Calculated properties

Ca2SnO4 (space group Pbam), (111) surface by DFT (r2SCAN) => VBM depth below vacuum (semi-local functional) 5.54 eV, depth of the conduction band minimum below the vacuum level in semilocal DFT 2.02 eV
orthorhombic LuAP(100), against: InP by DFT (r2SCAN) (remark: about 0.6 eV less on a face of like energy) => VBM depth below vacuum (semi-local functional) 7.08 eV, depth of the conduction band minimum below the vacuum level in semilocal DFT 0.33 eV